Calculated properties

Formula	Symmetry	System	Functional	Result	experiment
SrLa2Ga2O7	I4/mmm	-	PBE0	calculated band-gap energy 3.2 eV	-
B<sub>2</sub>FeMn	No. 11	-	PBE	formation energy per atom -0.4 eV/atom	-
Sm3Ru	Pnma	-	PBE	formation energy per atom -0.2 eV/atom	-
Cs2NiF5	P4/mmm	-	r²SCAN+U	crystallographic density D<sub>x</sub> 4.17 g/cm^3; energy relative to competing phases -16 meV atom⁻¹	-
NiCoF5	Cc	-	r²SCAN+U	average volume per atom 11 Å3/atom	-
LaO(OH)	P21	-	r²SCAN+rVV10	crystallographic density D<sub>x</sub> 5.45 g/cm^3; energy relative to competing phases -23 meV atom⁻¹; cohesive energy (E<sub>coh</sub>) 5.89 eV/atom	LaO(OH) (monoclinic, P21/m): density 5360 kg/m³
KLiO<sub>5</sub>Si<sub>2</sub>	No. 4	gap: HSE06, wavelength: 589, thickness: 500	an independent-particle absorption spectrum (r²SCAN, shifted to HSE06's gap)	calculated offset of the absorption edge above E<sub>g</sub> 0.21 eV; polarization-dependent absorption edge shift 0.77 eV; absorption coefficient at 589 nm 0.00 per μm; theoretical maximum solar cell efficiency for a film 500 nm thick 0.0 %; refractive index at 589 nm 1.54; 589 nm birefringence 0.016	KLiO5Si2 (phase not stated): refractive index 1.536 (at 589 nm, least principal value)
Bi<sub>2</sub>Br<sub>3</sub>LiO<sub>2</sub>	No. 139	-	r²SCANh	formation energy per atom -1.3 eV/atom	-
NiPd<sub>2</sub>Zn	No. 139	-	r²SCAN	net magnetization 0.3 μB per atom	-
Os<sub>2</sub>TaY	No. 225	-	PBE	average volume per atom 18 Å3/atom	-
TaOCl2	C2/m	-	vdW-DF3-opt2	average volume per atom 20 Å3/atom	-
CaO<sub>4</sub>Sc<sub>2</sub>	No. 63	-	r²SCAN	formation energy per atom -3.7 eV/atom	-
B<sub>12</sub>Pa	No. 225	-	PBE	average volume per atom 8 Å3/atom	-
ReTaTe	No. 216	-	r²SCAN	crystallographic density D<sub>x</sub> 13.58 g/cm^3; cohesive energy (E<sub>coh</sub>) 5.82 eV/atom; electronic density of states at the Fermi level N(E<sub>F</sub>) 0.06 per eV per atom	-
orthorhombic Ca2Si	Pnma	-	r²SCAN+rVV10	crystallographic density D<sub>x</sub> 2.20 g/cm^3; energy relative to competing phases -44 meV atom⁻¹; cohesive energy (E<sub>coh</sub>) 3.64 eV/atom	density 2.12 g/cm³ (X-ray)
CaIn<sub>2</sub>Sb<sub>4</sub>Sn	No. 82	-	r²SCAN	crystallographic density D<sub>x</sub> 4.83 g/cm^3; energy relative to competing phases 130 meV atom⁻¹	-